Computed values

optB88-vdW//rev-vdW-DF2 gives the reaction Rh(cyclo[CCHCHCHCH])(CO)2* → Rh(CO)2* + cyclo[CCHCHCHCH]* on Al/Rh-terminated RhAl(110) (remark: the same calculation in rev-vdW-DF2 missed its lab check; the barrier may be too low, as DFT didn't follow the whole path) an energy barrier for the surface reaction from the adsorbed initial state of 1.10 eV.
scalar-relativistic LDA gives an isolated pair of neutral H and Xe atoms (lowest electronic state found, relative to the separate atoms) (remark: not checked against measurements) a pair interaction energy at an interatomic distance of 2 Å of 0.277 eV, a pair interaction energy at an interatomic distance of 2.2 Å of 0.076 eV, a pair interaction energy at an interatomic distance of 2.4 Å of -0.016 eV, a pair interaction energy at an interatomic distance of 2.6 Å of -0.053 eV and a pair interaction energy at an interatomic distance of 2.8 Å of -0.062 eV.